LAK on r²SCAN geometries run on amorphous In-Ga oxide (In:Ga = 1:5), Ga atom (bonded to 4 O; 2.97 Å from the defect) at an O vacancy holding one H (charge +1; as H on metal; the missing O was bonded to 4 Ga; nearest metals Ga at 1.9 Å, Ga at 2.2 Å, Ga at 2.3 Å, Ga at 2.5 Å and Ga at 3.3 Å) (remark: such values missed their lab check; a learned potential made the glass) finished: ⁷¹Ga quadrupole coupling C_Q (eQV_zz/h) = 28.2 MHz
LAK on r²SCAN geometries run on amorphous In-Ga mixed oxide with a molar In-to-Ga ratio of 1:2, Ga atom (bonded to 5 O; 3.05 Å from the defect) at an O vacancy holding two H (charge +2; as one H on metal and a hydroxyl; the missing O was bonded to 3 Ga; nearest metals Ga at 2.0 Å, Ga at 2.1 Å, Ga at 2.3 Å, Ga at 2.8 Å and Ga at 3.1 Å) (remark: such values missed their lab check; a learned potential made the glass) finished: ⁷¹Ga quadrupole coupling C_Q (eQV_zz/h) = -10.8 MHz
HSE06 on r²SCAN geometries run on amorphous mixed oxide of indium, gallium and zinc in the atomic proportions 1:4:1, Ga atom (bonded to 4 O; 3.45 Å from the defect) at interstitial H (charge +1; as a hydroxyl; nearest metals Ga at 2.4 Å, Ga at 2.4 Å, Ga at 2.8 Å, Zn at 3.0 Å and Ga at 3.1 Å) (remark: such values missed their lab check; a learned potential made the glass) finished: ⁷¹Ga quadrupole coupling C_Q (eQV_zz/h) = 19.4 MHz